Calculated properties

Crystal; System; Theory; Remark; Segregation energy of Ba from the film's middle, negative if favorable [eV per Ba]
a free-standing (101) film of 6 cation layers cut from tetragonal (P42/nmc) ZrO2; indexed on a 3.6 × 3.6 × 5.2 Å cell, bare, doped with 1 Ba for Zr and 1 O vacancy per 45 Å² cell, dopants in the second cation layer; one-shot HSE06 on r2SCAN+rVV10 orbitals and geometries; "the same calculation in r2SCAN+rVV10 missed its lab check; includes the doped film's leaving its phase with the dopants in the middle"; -0.324